Calculated properties

DFT (PBEsol) gives CaThV$_2$O$_8$ in I$\bar{4}$ a shear modulus of elasticity of 50 GPa and an elastic modulus of 132 GPa.
r2SCANh gives Hf$_2$(CN$_2$)F$_6$ in I222 a calculated E$_g$ of 4.52 eV.
In the lab, Li2O (Fm-3m) shows a band gap of 8.0 eV (single crystal). DD-r2SCANH predicts that Li$_2$O in P4$_2$/mnm has a calculated E$_g$ of 7.20 eV.
In the lab, GeSe2 (amorphous) shows an optical gap of 2.1 eV (298 K). DD-r2SCANH with spin-orbit coupling predicts that cristobalite-like GeSe$_2$ in I$\bar{4}$2d has a calculated E$_g$ of 2.55 eV.